DFT results

[r²SCAN] RaAmO3 (R-3c, rhombohedral): nearest-neighbour Am–O distance = 2.22 angstrom, nearest-neighbour Ra–O distance = 2.91 angstrom
[r²SCAN] K2BaPu2O7 (I4/mmm): nearest-neighbour Pu–O distance = 1.95 angstrom, nearest-neighbour K–O distance = 2.65 angstrom, nearest-neighbour Ba–O distance = 2.94 angstrom
[r²SCAN+rVV10] C17H9F4N (P-1, triclinic): nearest-neighbour C–H distance = 1.08 angstrom, nearest-neighbour C–N distance = 1.31 angstrom, nearest-neighbour C–F distance = 1.33 angstrom, closest C–C contact distance = 1.38 angstrom
[r²SCAN] Au3InSn3 (R-3, rhombohedral): nearest-neighbour Au–Sn distance = 2.76 angstrom, nearest-neighbour Au–In distance = 2.91 angstrom
[r²SCAN+U+rVV10] Cs3Ag2NiCl9 (P-3m1, trigonal): nearest-neighbour Ni–Cl distance = 2.41 angstrom, nearest-neighbour Ag–Cl distance = 2.54 angstrom, nearest-neighbour Cs–Cl distance = 3.55 angstrom
[r²SCAN] NiCuSn2 (Pmma): closest Cu–Cu contact distance = 2.51 angstrom, nearest-neighbour Ni–Sn distance = 2.54 angstrom
[r²SCAN+rVV10] KGa3Cl8 (C2/m): nearest-neighbour Ga–Cl distance = 2.17 angstrom, nearest-neighbour K–Cl distance = 3.16 angstrom
[r²SCAN] Ba4IrGa3 (Pmm2, orthorhombic): nearest-neighbour Ir–Ga distance = 2.48 angstrom, closest Ga–Ga contact distance = 2.59 angstrom, nearest-neighbour Ba–Ir distance = 3.25 angstrom, nearest-neighbour Ba–Ga distance = 3.36 angstrom
[r²SCAN] Heusler Ni2HfAl: nearest-neighbour Ni–Al distance = 2.62 angstrom, nearest-neighbour Ni–Hf distance = 2.62 angstrom
[r²SCAN] Mn6GaSnC2 (P4/mmm, tetragonal): nearest-neighbour Mn–C distance = 1.99 angstrom, nearest-neighbour Mn–Ga distance = 2.80 angstrom, nearest-neighbour Mn–Sn distance = 2.89 angstrom
[r²SCAN] Sr2GdOsO6 (C2/m): nearest-neighbour Os–O distance = 1.97 angstrom, nearest-neighbour Gd–O distance = 2.25 angstrom, nearest-neighbour Sr–O distance = 2.53 angstrom
[r²SCAN+rVV10] Tl2HfCl6 (Fm-3m, cubic): nearest-neighbour Hf–Cl distance = 2.44 angstrom, nearest-neighbour Tl–Cl distance = 3.50 angstrom